First-principles data

LDA on r2SCAN+rVV10 geometries gives a ferroelectric o-phase (Pca21) Hf0.5Zr0.5O2 (001) layer between two grounded O-terminated IrO2 (100) contacts (8 cation planes thick, ordered alloy, rutile IrO2 strained to fit the film, abrupt single-domain model, polarization counted from cubic fluorite, with 1/2 O removed for each outermost cation at its top interface) (remark: not checked against measurements; an electrode reconstructed; such voltages were far off in lab checks, mostly with the wrong sign) an internal bias voltage at zero displacement field (top minus bottom electron barrier height) of -0.70 V. RPBE ΔSCF on r2SCAN+rVV10 geometries gives an O atom (in C12H9Co2O6; bonded to C; O-C 1.14 Å; one of 2 alike) of reacted dicobalt hexacarbonyl tert-butylacetylene (split into C12H9Co2O6 (on O and Ru) and H (on Ru)) on O-precovered Ru(0001) (0.25 ML, hcp sites, 2×2) (coverage 0.57 per nm²) (remark: its lab check passed, but had no case like this; other products may be lower) an EB(O 1s) (EF = 0, calibrated to one experimental line) of 532.47 eV.